Computed values

crystal & space group & method & remark & result \\
\hline
ZnCd3SSeTe2 & Cm & DFT-PBEsol & - & hole mass (harmonic mean over directions) 0.158 m_e; shear modulus (Hill average) 17.17 GPa; Young's modulus (Hill average) 46.26 GPa; highest zone-centre vibration of the computed cell 272.9 cm⁻¹; energy of mixing from Cd4SSeTe2 and Zn4SSeTe2 in the I-42m structure 2.983 meV/atom; Poisson's ratio (Hill average) 0.347 \\
CaBeAsH & P3m1, no. 156 & PBEsol+D3(BJ) & - & hole mass (harmonic mean over directions) 0.325 m_e \\
Be₂Zn₂STe₃ & Pmm2, no. 25 & DFT-PBEsol & - & hole mass (harmonic mean over directions) 0.282 m_e; shear modulus (Hill average) 32.74 GPa; Young's modulus (Hill average) 83.34 GPa; Poisson's ratio (Hill average) 0.273; longitudinal speed of sound in a polycrystal 4.509 km/s \\
Mg₃Sn₂Se₅ & R3̄m, no. 166 & DFT-PBEsol & - & hole mass (harmonic mean over directions) 0.266 m_e \\
In4S4TeSe & Imm2 & DFT (LDA) & doubtful & hole mass (harmonic mean over directions) 0.568 m_e \\
MgZnGeO₄ & Imma, no. 74 & AK13 & - & hole mass (harmonic mean over directions) 1.110 m_e \\
LaCN2I & P21/m & r²SCAN+rVV10 & doubtful & hole mass (harmonic mean over directions) 0.605 m_e \\
BaSrPtO₃ & C2/m, no. 12 & BLYP & - & hole mass (harmonic mean over directions) 1.670 m_e \\
NaRbTeSe & P3m1, no. 156 & MGGAC & - & hole mass (harmonic mean over directions) 1.159 m_e \\
AsSBr & P2₁/m, no. 11 & r²SCAN+D3(BJ) & - & hole mass (harmonic mean over directions) 1.140 m_e \\
Ca₂HFCl₂ & P4̄m2, no. 115 & DFT-PBEsol & - & hole mass (harmonic mean over directions) 1.317 m_e; shear modulus (Hill average) 29.15 GPa; Young's modulus (Hill average) 73.90 GPa; elastic constant C11 102.5 GPa; elastic constant C12 29.94 GPa \\
Cs₂AuCl & R3̄m, no. 166 & vdW-DF2 & doubtful & hole mass (harmonic mean over directions) 3.211 m_e \\
Y₂SeS₂ & C2/m, no. 12 & DFT-PBEsol & - & hole mass (harmonic mean over directions) 0.499 m_e; shear modulus (Hill average) 31.38 GPa; Young's modulus (Hill average) 77.67 GPa; highest zone-centre vibration of the computed cell 298.1 cm⁻¹; energy of mixing from Y2Se3 and Y2S3 in the C2/m structure -2.708 meV/atom; Poisson's ratio (Hill average) 0.237 \\
MgHg5S5Se & Cm & MVS & - & hole mass (harmonic mean over directions) 0.312 m_e \\
BSiPN₄ & R3, no. 146 & MS0 & - & hole mass (harmonic mean over directions) 1.191 m_e \\
NaIBr₂ & P6₃/mmc, no. 194 & DFT-r2SCAN & - & hole mass (harmonic mean over directions) 1.454 m_e \\